Simulation summary

NdYb₃S₆ (P2₁/m) by r²SCAN+rVV10 => net moment without the 4f moments of Nd 0.00 μB per formula unit
CeNdBr₅ (P2₁/m) by r²SCAN+rVV10 => net moment without the 4f moments of Nd 2 μB per formula unit, magnetisation without the 4f moments of Nd 0.11 T
Ce₂NdY₃N₆ (C2/m) by r2SCAN meta-GGA => net moment without the 4f moments of Nd 0.00 μB per formula unit